| Formula | Symmetry | System | Theory | Remark | Result |
|---|---|---|---|---|---|
| Ba5 O13 Sn4 | I4/mmm, #139 | - | r2SCAN+rVV10 | this method missed its lab check | calculated band gap 2.0 eV |
| polar o-Hf₀.₅Zr₀.₅O₂ co-doped with cation-site Sc (6.25%) and anion-site H (3.12%) | - | no applied stress, one SQS realization with cell contents Hf₁₅Zr₁₅Sc₂O₆₂H₂ | hybrid DFT (HSE06) | not checked against measurements | calculated band gap (counting any defect levels) 5.6 eV |
| rock salt-type Zn₀.₆₇Mg₀.₃₃O:Ca (4.17% of cations) | - | no applied stress, one SQS realization with cell contents Zn₃₀Mg₁₆Ca₂O₄₈ | HSE06 on r2SCAN+rVV10 geometries | this method missed its lab check | calculated band gap (counting any defect levels) 3.6 eV |
| wurtzite AlN with Ga on 4.17% of the cation sites and Y on 4.17% of the cation sites | - | stress-free, one quasi-random Al44Ga2Y2N48 cell | HSE06 on r2SCAN+rVV10 geometries | this method missed its lab check | calculated band gap (counting any defect levels) 5.2 eV |
| rocksalt-structured Zn₀.₆₇Mg₀.₃₃O with substitutional In (12.5% of cation sites) and charge-compensating cation vacancies (6.25% of cation sites) | - | no applied stress, one SQS realization with cell contents Zn₂₃Mg₁₆In₆O₄₈ | DFT-PBEsol | the same calculation in HSE06 missed its lab check | calculated band gap (counting any defect levels) 1.3 eV |
| PtSSe (Se-Pt-S upward) stacked on GaS in the AbbA CbA configuration | - | stacking sequence read from the bottom up, capital letters denote anions, lattice-matched by strain | DFT (LDA) | not checked against measurements | calculated band gap 1.5 eV |
| cadmium-doped wurtzite ZnO (25% of cation sites) | - | (0001) film, -2% biaxial strain, one Zn₃₆Cd₁₂O₄₈ SQS, lowest-barrier unconstrained switching path found, 48 f.u. | HSE06 on r2SCAN+rVV10 geometries | - | calculated band gap (at the transition state) 2.0 eV |
| zb-AlN supercell with Ca substituted at 6.25% of the cation positions and 2.08% of the N positions emptied to compensate | - | no applied stress, one SQS realization with cell contents Al₄₅Ca₃N₄₇ | HSE06 on r2SCAN+rVV10 geometries | this method missed its lab check | calculated band gap (counting any defect levels) 1.6 eV |
| rock salt Al0.75Sc0.25N with As on 4.17% of the anion sites | - | no applied stress, one SQS realization with cell contents Al₃₆Sc₁₂N₄₆As₂ | HSE06 on r2SCAN+rVV10 geometries | this method missed its lab check | calculated band gap (counting any defect levels) 1.8 eV |
| polar orthorhombic (space group No. 29) Hf₀.₅Zr₀.₅O₂ with La on 6.25% of cation sites, compensating V_O on 1.56% and uncompensated V_O on 3.12% of O sites | - | zero stress, one Hf₁₅Zr₁₅La₂O₆₁ SQS supercell, coherent switching path through the t-phase | HSE06 on r2SCAN+rVV10 geometries | the tetragonal structure is distorted | calculated band gap (at the transition state) 1.6 eV |
| anatase TiO₂ co-doped with 1 Bi and 1 Ta on Ti sites per 16 formula units | - | relaxed to zero stress, lowest-energy configuration sampled, SG P1 | DD-PBE0 on r2SCAN+rVV10 geometries | not checked against measurements | calculated band gap 2.4 eV |
| single-layer TaOF₂ with the NbOI₂-type structure | - | structure relaxed starting from a polar configuration | DFT (r2SCAN) | not checked against measurements; it has no polar well | calculated band gap 0.7 eV |
| ZrO₂ (polar orthorhombic, No. 29) doped with Al and W on 6.25% and 3.12% of the cation sites respectively | - | no applied stress, one SQS realization with cell contents Zr₂₉Al₂WO₆₄ | HSE06 on r2SCAN+rVV10 geometries | not checked against measurements | calculated band gap (counting any defect levels) 4.1 eV |
| (Li, Ga)-codoped w-ZnO with Li on 16.7% and Ga on 16.7% of cation sites | - | no applied stress, one SQS realization with cell contents Zn₃₂Li₈Ga₈O₄₈ | r2SCAN+rVV10 | the same calculation in HSE06 missed its lab check | calculated band gap (counting any defect levels) 1.0 eV |
| polar Pca2₁ ZrO₂ containing Lu on 6.25% of cation sites together with compensating O-site vacancies on 1.56% of O sites | - | (001) film, -2% biaxial strain, one Zr₃₀Lu₂O₆₃ SQS, lowest-barrier unconstrained switching path found, 32 f.u. | HSE06 on r2SCAN+rVV10 geometries | - | calculated band gap (at the transition state) 5.3 eV |
| antipolar orthorhombic (Pbca) Hf0.5Zr0.5O2 with Sc on 3.12% of the cation sites and P on 3.12% of the cation sites | - | stress-free, one quasi-random Hf15Zr15ScPO64 cell | HSE06 on r2SCAN+rVV10 geometries | not checked against measurements | calculated band gap (counting any defect levels) 5.4 eV |
| polar orthorhombic (Pca21) Hf0.5Zr0.5O2 with Sc on 12.5% of the cation sites and compensating vacancies on 3.12% of the O sites | - | clamped to the polar phase's (001) plane at 0% biaxial strain, in its own lowest orientation, one quasi-random Hf14Zr14Sc4O62 cell | DFT-PBEsol | not checked against measurements | calculated band gap (counting any defect levels) 3.6 eV |
| (Sr, Ge)-codoped w-GaN with Sr on 8.33% and Ge on 8.33% of cation sites | - | stress-free, single Ga₄₀Sr₄Ge₄N₄₈ special quasirandom structure, collective polarization reversal through the hexagonal-BN-like intermediate | HSE06 on r2SCAN+rVV10 geometries | - | calculated band gap (at the transition state) 2.1 eV |
| orthorhombic antipolar HfO₂ (space group No. 61, Pbca) containing yttrium on 6.25% and tantalum on 6.25% of its cation sites | - | in-plane lattice fixed to the polar phase's (001) plane at 0% biaxial strain, most stable orientation of this phase, one Hf₂₈Y₂Ta₂O₆₄ special quasirandom structure | HSE06 on r2SCAN+rVV10 geometries | not checked against measurements | calculated band gap (counting any defect levels) 5.4 eV |
| antipolar orthorhombic (Pbca) Hf0.25Zr0.75O2 with Ge on 3.12% of the cation sites | - | stress-free, one quasi-random Zr24Hf7GeO64 cell | HSE06 on r2SCAN+rVV10 geometries | not checked against measurements | calculated band gap (counting any defect levels) 5.1 eV |
| antipolar orthorhombic (Pbca) ZrO2 with uncompensated vacancies on 3.12% of the O sites | - | clamped to the polar phase's (111) plane at 0% biaxial strain, in its own lowest orientation, Zr32O62 cell | DFT (r2SCAN) | not checked against measurements | calculated band gap (counting any defect levels) 1.3 eV |
| polar Pca2₁ Hf₀.₂₅Zr₀.₇₅O₂ containing Ba on 6.25% of cation sites together with compensating O-site vacancies on 3.12% of O sites | - | stress-free, one Zr₂₃Hf₇Ba₂O₆₂ SQS, most favourable unconstrained ferroelectric reversal path identified in a cell of 32 f.u. | HSE06 on r2SCAN+rVV10 geometries | - | calculated band gap (at the transition state) 5.4 eV |
| wurtzite Al₀.₆₇Sc₀.₃₃N co-doped with Zn on 2.08% of cation sites and O on 2.08% of anion sites | - | stress-free, single Al₃₁Sc₁₆ZnN₄₇O special quasirandom structure, collective polarization reversal through the hexagonal-BN-like intermediate | HSE06 on r2SCAN+rVV10 geometries | - | calculated band gap (at the transition state) 2.9 eV |
| orthorhombic Pca2_1 Hf₀.₅Zr₀.₅O₂ doped with Si on 6.25% of the cation sites, with uncompensated vacancies on 1.56% of the O sites | - | no applied stress, one SQS realization with cell contents Hf₁₅Zr₁₅Si₂O₆₃ | HSE06 on r2SCAN+rVV10 geometries | not checked against measurements | calculated band gap (counting any defect levels) 3.7 eV |
| antipolar Pbca phase of HfO₂ with Ca substituted on 6.25% of the cation sites and 3.12% of the O sites vacant for charge compensation | - | in-plane lattice fixed to the polar phase's (111) plane at -2% biaxial strain, most stable orientation of this phase, one Hf₃₀Ca₂O₆₂ special quasirandom structure | HSE06 on r2SCAN+rVV10 geometries | not checked against measurements | calculated band gap (counting any defect levels) 5.6 eV |
| Al₂Se₂Te monolayer, α-In₂Se₃ structure, selenium-aluminum-tellurium-aluminum-selenium from the bottom | - | relaxation started from the polar configuration with the tetrahedral metal site below the octahedral one | DFT (LDA) | not checked against measurements; another form is lower than the polar one | calculated band gap 0.4 eV |
| polar orthorhombic ZrO₂ with Sn substituting for 6.25% of the cations | - | in-plane lattice fixed to the polar phase's (111) plane at 0% biaxial strain, most stable orientation of this phase, one Zr₃₀Sn₂O₆₄ special quasirandom structure | DFT-PBEsol | not checked against measurements | calculated band gap (counting any defect levels) 3.6 eV |
| w-Zn₀.₆₇Mg₀.₃₃O with 4.17% In and 2.08% compensating vacancies on the cation sublattice | - | stress-free, one Zn₂₉Mg₁₆In₂O₄₈ SQS, most favourable unconstrained ferroelectric reversal path identified in a cell of 48 f.u. | HSE06 on r2SCAN+rVV10 geometries | - | calculated band gap (at the transition state) 3.2 eV |
| polar orthorhombic ZrO₂ with Ce substituting for 12.5% of the cations | - | in-plane lattice fixed to the polar phase's (111) plane at +2% biaxial strain, most stable orientation of this phase, one Zr₂₈Ce₄O₆₄ special quasirandom structure | HSE06 on r2SCAN+rVV10 geometries | not checked against measurements | calculated band gap (counting any defect levels) 3.8 eV |
| 1L MgBr₂ on 1L GaSe in parallel orientation with AbbA BcA registry | - | stacking sequence read from the bottom up, capital letters denote anions, lattice-matched by strain | optB86b-vdW | not checked against measurements | calculated band gap 1.8 eV |
| indium-doped wurtzite GaN (8.33% of cation sites) | - | (0001) film, +1% biaxial strain, one Ga₄₄In₄N₄₈ SQS, lowest-barrier unconstrained switching path found, 48 f.u. | HSE06 on r2SCAN+rVV10 geometries | - | calculated band gap (at the transition state) 2.7 eV |
| o-HfO₂ (Pca21) with 6.25 cation % Sr filled layer by layer into adjacent cation planes stacked along [001] and compensating vacancies at 3.12% of the O positions | - | no external stress, supercell composition Hf₃₀Sr₂O₆₂ | HSE06 on r2SCAN+rVV10 geometries | not checked against measurements | calculated band gap (counting any defect levels) 5.5 eV |